Task: estimate the r²SCAN-D4//ωB97X-D3(BJ) result for the gas-phase dissociative ionization e⁻ + V(O)H3 → VH3 + O⁺ + 2 e⁻ (remark: not checked against measurements).
Answer: thermochemical threshold Eth(0 K) 20.28 eV

Task: estimate the PBE0-D3(BJ)//ωB97X-D3(BJ) result for the gas-phase dissociative ionization e⁻ + Se(SiH3)Cl → Se(SiH3) + Cl⁺ + 2 e⁻ (remark: not checked against measurements).
Answer: thermochemical threshold Eth(0 K) 15.54 eV

Q: What does CCSD(T)//ωB97X-D3(BJ) give for the gas-phase dissociative ionization e⁻ + RuCl3(OH) → RuCl2(OH)⁺ + Cl + 2 e⁻ (remark: not checked against measurements; some of this molecule's thresholds have a large triples correction)?
A: The thermochemical threshold Eth(0 K) is 11.66 eV.

Q: What does PBE0-D3(BJ)//ωB97X-D3(BJ) give for the gas-phase dissociative ionization e⁻ + tBuOH → (CH3)2COH⁺ + CH3 + 2 e⁻ (parent molecule: tert-butanol)?
A: The thermochemical threshold Eth(0 K) is 9.60 eV.

Q: What does ωB97M-V//ωB97X-D3(BJ) give for the loss of H⁻ from InH2(PH3) on gas-phase electron attachment to leave neutral InH(PH3) (remark: not checked against measurements)?
A: The thermochemical threshold Eth(0 K) is 0.83 eV.

Task: estimate the PBE0-D3(BJ)//ωB97X-D3(BJ) result for dissociative electron ionisation of an isolated ReO2H molecule into Re(O)H⁺, atomic oxygen and 2 outgoing electrons (remark: not checked against measurements; a ground state's spin is unsure).
Answer: thermochemical threshold Eth(0 K) 15.31 eV

Q: What does PBE0-D3(BJ)//ωB97X-D3(BJ) give for the gas-phase DEA reaction SnCl2(NH2)2 + e⁻ → SnCl(NH2)2⁻ + Cl (remark: not checked against measurements)?
A: The thermochemical threshold Eth(0 K) is 1.07 eV.

Task: estimate the r²SCAN-D4//ωB97X-D3(BJ) result for the gas-phase dissociative ionization e⁻ + Ti(OtBu)3 → Ti(OtBu)2⁺ + OtBu + 2 e⁻ (remark: not checked against measurements).
Answer: thermochemical threshold Eth(0 K) 10.68 eV